DFT results

We ran r2SCAN meta-GGA on three-coordinate B bonded to three Si atoms in place of a dangling-bond Si near the HfSiO4/Si(001) boundary (0.6 Å deep in Si, interface 2, bottom Si(001)/HfSiO4 interface) (remark: one site in one model; not checked against measurements) and found that its passivation reaction energy (negative if exothermic) exchanging atoms with α-rhombohedral B and Si (Fermi level at mid-gap of Si) is 0.44 eV.